Simulation summary

[r²SCAN] amorphous In-Ga-Zn oxide (In:Ga:Zn = 1:3:6), Zn atom (bonded to 4 O; 3.43 Å from the defect) at an O vacancy holding two H (charge 0; as two H on metals; the missing O was bonded to 1 Ga and 3 Zn; nearest metals Ga at 1.6 Å, Zn at 2.1 Å, Zn at 2.2 Å, Zn at 2.7 Å and Zn at 3.4 Å) (remark: such values missed their lab check; a learned potential made the glass): quadrupole coupling C_Q of ⁶⁷Zn = 18.4 MHz, field-gradient asymmetry η = 0.61
[r²SCAN] orthorhombic RhSi [Pnma], free-standing 1.91 nm thick (001) film, slab of 24 atomic layers cleaved to leave Si 0.93 Å above the underlying Rh plane on each face (remark: not checked against measurements): excess energy over the bulk crystal (0 K) = 0.200 eV/atom, excess energy per nominal surface area (0 K) = 2.24 J/m²
[ωB97M-V/C-PCM//B3LYP-D4] the aqueous reaction H2O + Ti(OH)3(OTiF2(OH)) → TiF2(OH)2 + Ti(OH)4, undissociated molecules at 1 mol/L in pure water, no explicit solvent (remark: checked against only a few measurements): Gibbs energy of reaction at 25 °C = 7.4 kJ/mol
[r²SCAN] an extra Mg atom in borosilicate glass with four B to 15 Si, charge +2, mean over cells' lowest sites (remark: the glass is a bond-switching model): Bader charge of Mg = 1.79 e, net spin moment = 0.0 μB